Computed values

At the PET-OMat-S+D3(BJ) (machine-learned potential) level, the (100) facet of ruthenium(IV) sulfide (space group Pnnm) (4.5 Å film) shows an E_surf of 2.03 J m-2. According to revTPSS, the (11-20) surface of MgHgSeTe (space group P3m1) (6.7 Å film) (remark: doubtful: it includes the strain energy of another functional's geometry) has an E_surf of 0.20 J m-2. At the PET-OMat-S (machine-learned potential) level, the (100) facet of tin antimonide (space group I-4m2) (12.1 Å film) shows an E_surf of 0.21 J m-2. According to DFT-PBE, the (11-20) surface of HfTaN2 (space group P-6m2) (4.6 Å film) has an E_surf of 2.31 J m-2. According to DFT-PBEsol, the (111) surface of Rb2SbCl6 (space group Fm-3m) (5.8 Å film) has an E_surf of 0.06 J m-2. At the PBE+D3(BJ) level, the (110) surface of B2 MgLa (space group Pm-3m) (16.8 Å film) (remark: doubtful: it includes the strain energy of another functional's geometry) shows an E_surf of 1.02 J m-2. According to DFT-PBE, the (11-20) facet of Hf1 Mg1 (space group P-6m2) (9.1 Å film) has an E_surf of 1.27 J m-2. According to SevenNet-l3i5 (machine-learned potential), the (110) facet of rock salt lead monoselenide (8.7 Å film) has an E_surf of 0.23 J m-2. According to DFT (LDA), the (010) surface of FeB4 (space group Pnnm) (7.9 Å film) (remark: doubtful: it includes the strain energy of another functional's geometry) has an E_surf of 4.35 J m-2. According to SevenNet-l3i5 (machine-learned potential), the (001) facet of Ga1 O3 Sc1 (space group C2/m) (17.6 Å film) has an E_surf of 1.40 J m-2. According to DFT-PBE, the (100) facet of Nb1 O4 V1 (space group I-4m2) (5.8 Å film) (remark: doubtful: it includes the strain energy of another functional's geometry) has an E_surf of 0.75 J m-2. According to PET-MAD-S 1.6 (machine-learned potential), the (10-10) facet of In3 Pd2 (space group P-3m1) (4.0 Å film) has an E_surf of 1.26 J m-2. According to DFT-PBEsol, the (110) facet of Ge1 Hf1 Te4 (space group Cmc2₁) (7.7 Å film) has an E_surf of 0.62 J m-2. At the DFT-PBEsol level, the (100) surface of Rb5Sr2Bi3 (space group I4/mmm) (8.8 Å film) shows an E_surf of 0.32 J m-2. At the DFT-PBE level, the (010) facet of Ge1 Si1 Zr1 (space group Fdd2) (4.6 Å film) shows an E_surf of 1.43 J m-2. According to DFT (LDA), the (001) facet of rutile vanadium(IV) oxide (space group P4₂/mnm) (4.1 Å film) has an E_surf of 1.91 J m-2. According to DFT (LDA), the (001) facet of Ni3 Pt1 (space group C2/c) (3.7 Å film) (remark: doubtful: it includes the strain energy of another functional's geometry) has an E_surf of 2.85 J m-2. At the DFT-PBE level, the (001) facet of orthorhombic perovskite lanthanum scandium oxide (11.4 Å film) shows an E_surf of 1.05 J m-2. At the PET-OMat-S (machine-learned potential) level, the (110) facet of Cu2 Mg1 Ti1 (space group P4/mmm) (4.4 Å film) shows an E_surf of 1.29 J m-2. According to DFT-PBEsol, the (0001) facet of nickel disilicide (space group P-3m1) (10.6 Å film) has an E_surf of 1.75 J m-2. According to DFT-r2SCAN, the (110) facet of Ga1 Sc1 (space group Pm-3m) (9.5 Å film) (remark: doubtful: it includes the strain energy of another functional's geometry) has an E_surf of 1.22 J m-2. According to PET-OMat-S (machine-learned potential), the (100) facet of Nb1 O4 Ti1 (space group I-4m2) (3.9 Å film) has an E_surf of 0.52 J m-2. At the r²SCAN+rVV10 level, the (100) surface of TiCoNiSi6 (space group I4mm) (5.5 Å film) (remark: doubtful: it includes the strain energy of another functional's geometry) shows an E_surf of 1.85 J m-2. At the DFT-r2SCAN level, the (11-20) facet of C3 Nb1 Ta1 Ti1 (space group P3m1) (7.7 Å film) shows an E_surf of 3.54 J m-2. According to rev-vdW-DF2, the (100) facet of ordered CdS₀.₄Se₀.₄Te₀.₂ (space group Imm2) (8.6 Å film) (remark: doubtful: it includes the strain energy of another functional's geometry) has an E_surf of 0.40 J m-2. At the DFT-PBE level, the (100) facet of α-plumbic oxide (5.1 Å film) (remark: doubtful: it includes the strain energy of another functional's geometry) shows an E_surf of 1.19 J m-2. At the DFT-PBEsol level, the (001) surface of rammelsbergite (NiAs2) (space group Pnnm) (3.6 Å film) shows an E_surf of 1.12 J m-2. At the DFT-PBEsol level, the (111) facet of fluorite-type Al₂Cu (9.9 Å film) shows an E_surf of 1.42 J m-2. According to DFT-PBEsol, the (110) facet of Al1 Co1 Rh1 Ti1 (space group P4mm) (8.5 Å film) has an E_surf of 1.86 J m-2. At the WC level, the (001) facet of Bi2 O6 Zn1 (space group P4₂/mnm) (9.9 Å film) (remark: doubtful: it includes the strain energy of another functional's geometry) shows an E_surf of 1.75 J m-2. According to DFT-PBE, the (111) surface of Ni3Si (space group Pm-3m) (8.0 Å film) (remark: doubtful: it includes the strain energy of another functional's geometry) has an E_surf of 1.86 J m-2. At the MEAM (force field) level, the (110) facet of Co3 Fe1 (space group P4/mmm) (3.5 Å film) shows an E_surf of 2.11 J m-2.